DFT results

HSE06+D3(BJ) predicts that hafnium trisulfide (P2_1/m, #11) has an electron effective mass of 0.58 m_e.
r²SCAN gives FrCrSe2 (R-3m) a formation energy of -1.01 eV/atom.